r²SCAN gives Ta at the Σ11 (113)[1-10] STGB in bcc Mo (solute swapped for a Mo atom 1.3 Å from the plane of the boundary, one per 0.99 nm² of boundary area) (remark: this method missed its lab check) a solute binding energy relative to a substitutional site in bulk Mo, negative if bound of 0.10 eV.